Calculated properties

Within GGA-PBEsol, SbGaAlN$_{3}$ [Cc] is found to have a mean electron effective mass of 0.60 m_e.
SiO$_{2}$ [P6$_{4}$22] (-2.4% (0001) biaxial strain) was studied in r²SCAN+rVV10, where its mean electron effective mass equals 0.52 m_e. As measured, SiO2 (amorphous) has an electron mass of 0.5 m_e (film, tunnelling effective mass, thermally grown thin oxide, Fowler-Nordheim tunnelling).
Within GGA-PBEsol, LaLuAl$_{2}$O$_{6}$ [I$\bar{4}$2m] is found to have a mean electron effective mass of 0.71 m_e.
BaB$_{2}$ZrO$_{6}$ [R$\bar{3}$] (-1% (0001) biaxial strain) was studied in GGA-PBEsol, where its mean electron effective mass equals 1.57 m_e.
Within GGA-PBE, NaKH$_{2}$S$_{2}$ [Pccm] is found to have a mean electron effective mass of 0.43 m_e.
Within GLLB-SC, phenacite-type Ge$_{3}$N$_{4}$ (ε_[1$\bar{1}$00] = +2.25%, uniaxial) is found to have a mean electron effective mass of 0.25 m_e.
Within GGA-PBEsol, BaPbSn$_{2}$O$_{6}$ [P4/mmm] is found to have a mean electron effective mass of 0.23 m_e.
InAl$_{4}$GaN$_{6}$ [P3m1] was studied in GGA-PBE, where its mean electron effective mass equals 0.33 m_e.
α-quartz GeO2 [P3221] was studied in LDA+U, where its mean electron effective mass equals 0.43 m_e.
Within r²SCAN, LiBSiS$_{4}$ [I$\bar{4}$] is found to have a mean electron effective mass of 0.47 m_e.
Within r²SCAN, Al$_{4}$PAs$_{3}$ [Cm] (at the lattice parameters of Ga$_{4}$PAs$_{3}$) (remark: doubtful) is found to have a mean electron effective mass of 0.32 m_e.
MgGeO$_{3}$ [P4mm] was studied in DFT-LDA, where its mean electron effective mass equals 0.25 m_e.